| crystal | symmetry | case | theory | remark | E_f [eV] |
|---|---|---|---|---|---|
| Co4MnY | #216 | neutral Y on the Mn site, relative to the pure elements, supercell of 24 atoms | PET-OMat-S (machine-learned potential) | - | -0.49 |
| AsB2Ir5Mg2 | #127 | neutral Mg on the Ir site (14-fold site), relative to the pure elements, supercell of 40 atoms | OFR2 | doubtful: it includes the strain energy of another functional's geometry | 0.74 |
| Pd9Au2Ag | P4/mmm | neutral N interstitial, 24-atom cell, from the pure elements | HSE06 hybrid DFT | doubtful: it includes the strain energy of another functional's geometry | 2.61 |
| YPd2Al3 | P6/mmm | neutral Y vacancy, 54-atom cell, from the pure elements | r2SCAN meta-GGA | - | 4.86 |
| ordered Cs2S0.5Se0.5 | #166 | neutral vacant S site, relative to the pure elements, supercell of 24 atoms | DFT-LDA | doubtful: it includes the strain energy of another functional's geometry | 3.57 |
| ordered Cd0.625Hg0.25Zn0.125S | #1 | neutral interstitial Cd, relative to the pure elements, supercell of 32 atoms | HSE06 hybrid DFT | - | 1.13 |
| ordered Cd0.8Zn0.2Te | #8 | neutral vacant Te site (site 1 of 5), relative to the pure elements, supercell of 30 atoms | AM05 | doubtful: it includes the strain energy of another functional's geometry | 2.57 |
| Ag2SbSn | #11 | neutral Ag on the Sn site, relative to the pure elements, supercell of 32 atoms | PET-OMat-S (machine-learned potential) | - | 0.34 |
| Ni3RuSi4Ti4 | #6 | neutral vacant Si site (site 4 of 4), relative to the pure elements, supercell of 24 atoms | r2SCAN meta-GGA | - | 3.72 |
| Zr7C3N4 | C2/m | neutral Zr vacancy (site 1 of 4), 42-atom cell, from the pure elements | DFT (PBEsol) | - | 6.52 |
| ordered Cd0.5Zn0.5S0.25Te0.75 | #6 | neutral Te on the S site, relative to the pure elements, supercell of 32 atoms | r2SCAN meta-GGA | - | 0.68 |
| Nb2O8TiZn | #3 | neutral Ti on the Nb site (6-fold site), relative to the pure elements, supercell of 24 atoms | r2SCAN+D3(BJ)-ATM | - | 1.28 |